First-principles data

At the DFT (r2SCAN) level, S on O's site in monoclinic HfO2 (P21/c) (charge 0, on the O site with 3 Hf at 2.04 to 2.14 Å) shows a ⟨q_Bader⟩ over 2 Hf atoms at 2.4 Å from the defect centre of 2.54 e, a QTAIM charge of a single Hf atom 2.5 Å away from the defect centre of 2.58 e, a Bader charge on a single O atom at 2.7 Å from the defect centre, the lower of 2 distinct values there of -1.35 e, a Bader charge of one O atom 2.7 Å from the defect center (higher value of the 2 types at that distance) of -1.29 e, a Bader charge on a single O atom at 2.8 Å from the defect centre, the lower of 2 distinct values there of -1.35 e and a Bader charge of one O atom 2.8 Å from the defect center (higher value of the 2 types at that distance) of -1.29 e.